GaAl3N4 (space group P-43m)
functional: PBEsol
length of lattice vector a: 4.407 Å
density: 4.011 g cm⁻³
mean NN distance: 1.902 Å
average distance d_avg from Ga to the 4 nearest atoms: 1.948 Å

FeCoPd2 (space group Pmmm), Cu substituting for Fe, 1 in 8
functional: PBE
length of lattice vector a: 2.696 Å
b-axis length: 3.747 Å
c-axis length: 5.397 Å
doped-site bond distance d_avg, averaged over the 12 nearest neighbours: 2.699 Å
per-atom volume change ΔV/V_0: -0.033 %

ordered Mg₀.₂₅Zn₀.₇₅O (space group Pm, monoclinic)
functional: PBEsol
length of lattice vector a: 5.186 Å
b-axis length: 3.251 Å
c-axis length: 5.601 Å

Mg₄HfN₄ (space group P-43m, cubic), C incorporated on the N sublattice, on 1 of 16 sublattice sites
functional: PBEsol
length of lattice vector a: 4.902 Å
doped-site bond distance d_avg, averaged over the 5 nearest neighbours: 2.215 Å
per-atom volume change ΔV/V_0: 1.061 %

CdMnTe₂ (space group P312, trigonal)
functional: PBE
remark: not the ground state
length of lattice vector a: 7.367 Å
c-axis length: 6.877 Å
density: 6.513 g cm⁻³
mean NN distance: 2.945 Å
average distance d_avg from Cd to the 6 nearest atoms: 3.063 Å

WMoC (space group P2₁2₁2, orthorhombic)
functional: PBEsol
length of lattice vector a: 4.714 Å
b-axis length: 5.177 Å
c-axis length: 6.022 Å
density: 13.19 g cm⁻³
mean NN distance: 2.090 Å
min. internuclear distance: 2.083 Å

ZrTi₂SnS₈ (space group P2, monoclinic)
functional: rev-vdW-DF2
length of lattice vector a: 5.750 Å
b-axis length: 7.134 Å
c-axis length: 6.114 Å
density: 3.722 g cm⁻³
mean NN distance: 2.459 Å
lattice angle β of the conventional cell: 90.38 °

Ca₂Cu₆P₅ (space group Fmmm, orthorhombic), Hf incorporated on the Ca sublattice, on 1 of 4 sublattice sites
functional: r2SCAN
length of lattice vector a: 5.693 Å
b-axis length: 5.628 Å
c-axis length: 24.11 Å
doped-site bond distance d_avg, averaged over the 16 nearest neighbours: 3.080 Å
per-atom volume change ΔV/V_0: -0.866 %